Calculations on the Zn_Ni defect in tetragonal Na2NiH4 [I4/mmm, tetragonal] (1 of 9 replaced) with LDA (remark: doubtful: it includes the strain energy of another functional's geometry) yield a substitution energy of 0.96 eV.

Calculations on a 2D sheet of monoclinic CuAsF5 [C2/c, monoclinic] (number of layers: 1) with HSEsol (remark: not the ground state) yield an E_vac − E_CBM of 5.96 eV.

Calculations on BeCd3Te2Se2 [Cmm2] with HSE yield an atomic volume of 28.5 A^3/atom.

With GGA-PBEsol, we obtain for the Zn_Cu defect in stannite copper cobalt germanium sulfide (1 of 8 replaced) (remark: not the ground state; doubtful: the moment doesn't fit the electron count, so bands are partly filled on this k-mesh) a density of electronic states g(E) within roughly 0.4 eV on either side of the Fermi level of 0.462 states/eV per atom, a spin polarisation of the electronic states near the Fermi level of -49.92 %, a net spin magnetic moment per cell of 10.1 μ_B and a largest atomic spin magnetic moment of 1.783 μ_B.

With r²SCAN, we obtain for orthorhombic PdAu [Pmma, orthorhombic] a density of electronic states g(E) within roughly 0.2 eV on either side of the Fermi level of 0.623 states/eV per atom and a mean Fermi speed of 4.062 10⁵ m/s.

With r²SCAN, we obtain for the Zn_Si defect in B20 TcSi (1 of 16 replaced) a lattice parameter a of 4.751 angstrom, a mean dopant-site bond length (CN = 13) of 2.736 angstrom and a change in cell volume per atom of 0.424 %.

With r²SCAN, we obtain for monoclinic SrV3O8(110) [C2/m, monoclinic] (film thickness 4.7 Å) an E_vac − E_CBM of 5.33 eV.

Calculations on the v_Mo^{0} defect (site 1 of 3) in orthorhombic Mo5RuIrAl [Pmm2, orthorhombic] (32-atom cell, chemical potentials of the pure elements) with r²SCAN yield a formation enthalpy of 2.92 eV.